DFT results

With HSE06, we obtain for a Si dangling bond (backed by three O) with added CH3 near the interface of SiO2 on Si(001) (3.1 Å into the amorphous SiO2 from interface 1) (remark: one site in one model; the site was built around H, so may be tight; a lower structure may be missing; not checked against measurements) a passivation reaction energy (negative if exothermic) exchanging atoms with graphite and H2 molecules (Fermi level at mid-gap of Si) of -3.10 eV and an energy of the passivation reaction consuming CH4 and liberating 1/2 H2, for a Fermi level in the middle of the Si gap (negative values exothermic) of -1.73 eV.